When Lu2N (P-3m1) is calculated with DFT-PBEsol, the electron-phonon resistivity at 300 K is 40.1 micro-ohm cm.

When monoclinic NiPSe3 (C2/m, monoclinic) (biaxially strained by +3.6% in the (001) plane) is calculated with HSE12s (remark: not the ground state), the max. atomic spin moment ms is 1.661 Bohr magnetons.

When NbAs2 (C2/m) (+1.5% biaxial strain in the (001) plane, other dimensions held) is calculated with DFT-PBEsol, the lowest zone-center optical phonon frequency (negative if imaginary) is 127.9 cm⁻¹.

When monoclinic AgMgInS3 (Cm, monoclinic) is calculated with DFT-PBEsol (remark: doubtful), the harmonic average of the effective mass of holes over crystal directions is 1.002 m0.